First-principles data

| Formula | Symmetry | System | Theory | Remark | ΔEf [eV] |
|---|---|---|---|---|---|
| rhombohedral InGaNAs | R3m | neutral Ga_i, -1% biaxial strain in the (0001) plane of the ordered structure, 28-atom supercell, referenced to the pure elements | PET-MAD-S 1.6 (machine-learned potential) | - | 3.03 |
| zinc-blende indium(III) antimonide | F-43m | neutral Va_In, supercell size: 32 atoms, chemical potential limit: Sb-rich | PBE | - | 1.74 |
| monoclinic Ta6O | C2/m | neutral Va_O, supercell size: 28 atoms, chemical potential limit: Ta-rich | SevenNet-0 (machine-learned potential) | - | 0.53 |
| ScInSi2O7 | C2 | neutral Li interstitial, 33-atom cell, from the pure elements | PET-OMat-S (machine-learned potential) | - | -0.48 |
| HfZrTaSe6 | - | neutral Va_Se (next to 1 Hf and 2 Zr) in a sheet, pure-element reservoirs, 27-atom supercell | PET-OMat-S (machine-learned potential) | - | 2.51 |
| cubic perovskite cesium cadmium fluoride | Pm-3m | neutral Cu_i, pure-element reservoirs, 40-atom supercell | PBE | - | 3.88 |
| rhombohedral ordered In0.5Al1.5O3 | R3 | neutral In_Al (site 2 of 3), pure-element reservoirs, 40-atom supercell | WC | doubtful: it includes the strain energy of another functional's geometry | 4.42 |
| Si | P-1 | neutral Si vacancy (site 3 of 4), 32-atom cell, from the pure elements | PBEsol | - | 2.56 |